compound; symmetry; case; theory; remark; substitutional energy [eV]
Ag2MnI4; P-42m; Ga_Mn defect, 1 in every 4 substituted; optPBE-vdW; doubtful: it includes the strain energy of another functional's geometry; 0.66
AgIn3Sn2S8; R3m; P_Sn defect (6-fold site), 1 in every 4 substituted; PET-OMAD-S (machine-learned potential); -; 1.09
Ge5Si2; Cm; As_Si defect (site 3 of 4), 1 in every 12 substituted; PET-OMat-S (machine-learned potential); -; 0.27
Ca6Zn5Ga; C2/m; Al_Zn defect (site 2 of 3), 1 in every 15 substituted; DFT-PBEsol; -; -0.05
TbIr3B2; P6/mmm; S substituting for B, 1 in 12; DFT-r2SCAN; doubtful: it includes the strain energy of another functional's geometry; 1.46
HgZn3Te4; Pmn2_1; Bi_Hg defect, 1 in every 4 substituted; DFT-r2SCAN; -; 1.61
TaIrSi; P2_1/m; Zn_Si defect (next to 5 Ir and 4 Ta), 1 in every 12 substituted; r2SCAN+SOC; doubtful: it includes the strain energy of another functional's geometry; 1.75
HfGe2; C2/c; Sb_Ge defect (8-fold site), 1 in every 20 substituted; PET-OMat-S (machine-learned potential); -; 0.55